Computed values

4H-silicon carbide, pair made of a Mg dopant on a Si site and a vanadium dopant on a Si site, 4H polytype, charge -2, spin 1/2, on the quasi-cubic site of Si and the quasi-cubic site of Si, about C1 symmetry, nucleus: Si with 4 C at 1.81 to 1.91 Å, 3.1 Å from the atom with the most spin | HSE06 (remark: the isotropic part lacks core polarization) | isotropic ²⁹Si hyperfine coupling a -24.0 MHz | axial ²⁹Si hyperfine coupling b (A∥ = a + 2b) -1.32 MHz
splitting of adsorbed SiIOCH$_{3}$ into adsorbed SiOCH$_{3}$ and one iodine adatom on the silicon-terminated (210) face of HfSi (axis lengths b < c < a) | harmonic transition-state theory on rev-vdW-DF2 (remark: this method missed its lab check on barriers) | log10 of the forward rate constant in s⁻¹ (200 °C) 11.6 | log10 of the forward rate constant in s⁻¹ (300 °C) 11.8 | log10 of the forward rate constant in s⁻¹ (400 °C) 12.0 | log10 of the backward rate constant in s⁻¹ (300 °C, per site at unit coverages) 11.7